Simulation summary

compound, symmetry, system, theory, remark, result
Ag2PbCdCl6, #146, -, MACE-MPA-0 (machine-learned potential), without LO-TO splitting, highest Γ-point phonon frequency 235 cm⁻¹
Rb2CaCd2Te4, C2/m, -, GGA-PBEsol, -, conduction-band effective mass 0.19 m0
La2AgCu, #38, -, r²SCAN, without LO-TO splitting, highest Γ-point phonon frequency 127 cm⁻¹
Al3As2Sb, #44, (010)-plane biaxial strain: +4.5%, M08-HX, -, calculated VBM–CBM gap 3.46 eV
B3N2P, #119, -, GFN1-xTB (tight binding), -, conduction-band effective mass 1.35 m0
ordered InP0.25Sb0.75, #115, -, r²SCAN, -, average volume per atom 32.6 Å^3/atom
SnReS4, #8, -, rVV10, -, density of states within about 0.2 eV of the Fermi energy 0.219 states/eV per atom; VRH shear modulus G 21.22 GPa; Hill Young's modulus EH 54.26 GPa; Poisson's ratio (Voigt–Reuss–Hill average) 0.279
VWS2Te2, #187, -, rVV10, -, density of states within about 0.2 eV of the Fermi energy 0.726 states/eV per atom; spin polarization P close to the Fermi level -34.70 %; VRH shear modulus G 21.95 GPa; Hill Young's modulus EH 56.47 GPa; C11 107.3 GPa; C12 49.30 GPa
HfZnGa2, #123, -, GGA-PBEsol, -, lowest zone-centre optic mode frequency (negative when imaginary) 117.5 cm⁻¹; ρph(300 K) in the ab plane 8.783 uOhm cm; phonon contribution to the c-axis resistivity at 300 K 7.835 uOhm cm; electron-phonon coupling strength λ 0.282; 300 K electron mean free path 15.68 nm
CsRbK2Au2Sb2, Pm, -1.5% biaxial strain in the (001) plane, r²SCAN, -, maximum first-shell Au–neighbour separation r_max 2.659 Å; ε⊥ (normal to the (001) plane) 2.116 %
Al4O4I3Br, #8, -, DD-r2SCANH+SOC, -, calculated VBM–CBM gap 3.33 eV
V6IrAu, #200, -, optB88-vdW, -, density of states within about 0.2 eV of the Fermi energy 1.131 states/eV per atom
K2ThPbSeS3, Pm, -, GGA-PBEsol, -, low-frequency dielectric constant 17.1
distrontium stannate, #64, (100)-plane biaxial strain: -1%, rigid-ion Morse (force field), doubtful, lowest zone-centre optic mode frequency (negative when imaginary) 86.34 cm⁻¹
CsNS3, #160, keeping the FrNS3 lattice, PET-MAD-S 1.6 (machine-learned potential), without LO-TO splitting, highest Γ-point phonon frequency 846 cm⁻¹
KAlC2O6, #148, -, HSE06, -, calculated VBM–CBM gap 6.73 eV